Task: estimate the DFT (r2SCAN) result for Sr2BeSi2O7 (P-421m).
Answer: high-frequency dielectric constant ε_∞ (r2SCAN) 2.82

Task: estimate the the study of a defect in HSE06 (with r²SCAN+rVV10's lattice and size correction) result for tin substituting for cadmium in cubic MgCd₇Te₈ (F4̄3m).
Answer: HSE06 donor ionization energy 0.68 eV and HSE06 ionization energy of the deepest defect level, measured from the nearer band edge 0.74 eV

Task: estimate the DFT (r2SCAN) result for a (213̄0)-oriented surface of breithauptite (NiSb) (without spin polarization).
Answer: vacuum work function 4.53 eV

Q: What does hybrid DFT (HSE06) give for Ag16BiIn7B8S32 (I-4)?
A: The heat of formation is -0.41 eV per atom.

Task: estimate the DFT (r2SCAN) result for monoclinic Sr₃La₄O₉ (Cc).
Answer: heat of formation -3.38 eV per atom

Task: estimate the DFT (r2SCAN) result for a (202̄1)-oriented surface of hexagonal Sc₂CSb (P6₃/mmc).
Answer: surface energy per unit area 1.18 J/m2

Q: What does DFT (r2SCAN) give for a (131)-oriented surface of monoclinic Hf₆CN₂ (C2/m)?
A: The surface energy per unit area is 1.90 J/m2.

Q: What does r²SCAN+rVV10 give for a neutral tin vacancy defect in rhombohedral Pt₂CuSn₄ (R3̄m) (in the tin-rich limit)?
A: The formation energy E_f is 1.24 eV.

Q: What does DFT (r2SCAN) give for a (114)-oriented surface of tetragonal HfNi₂B₂ (I4/mmm) (without spin polarization)?
A: The vacuum work function is 4.14 eV.

Task: estimate the DFT (r2SCAN) result for Ba24Cr7TeO48 (Cm).
Answer: heat of formation -2.58 eV per atom

Task: estimate the DFT (r2SCAN) result for a (112̄3)-oriented surface of trigonal Cu₆ZnAl₃ (P3m1) (remark: perhaps lowered by a distortion).
Answer: surface energy per unit area 0.62 J/m2

Q: What does an optimally tuned hybrid (PBE-based) give for orthorhombic Nd₂S₃ (remark: 4f levels left out)?
A: The min. direct gap minus E_g (optimally tuned hybrid DFT) is 0.00 eV, the tuned fraction of short-range exact exchange is 29.1 % and the spread of the Wannier function used for tuning is 2.62 Å².

Q: What does r²SCAN+rVV10 give for Th2Cu (I4/mcm)?
A: The elongation of the equilibrium crystal habit is 1, the degree of flatness of the equilibrium particle shape is 1.01, the ⟨γ⟩_Wulff is 1.47 J/m2, the energy of formation for a particle 5 nanometres in size is 0.209 eV per atom, the Wulff crystal sphericity is 0.97 and the proportion of the equilibrium crystal habit covered by {001} faces is 4.9 %.

Q: What does DFT (r2SCAN) give for a (111)-oriented surface of orthorhombic Sc₂GaAs (Cmcm) (remark: on (111), with the saddle 0.01 eV below the gas)?
A: The dissociative adsorption barrier of gas-phase H₂ (r2SCAN) is 0 eV.

Q: What does DFT (PBEsol) give for a (110)-oriented surface of orthorhombic ThRu₂B₂ (Fddd)?
A: The surface energy per unit area is 2.12 J/m2.

Q: What does DFT (r2SCAN) give for a neutral O vacancy in K2Ti4O9 (C2/m)?
A: The vacancy-induced change in total magnetic moment is 2 Bohr magnetons.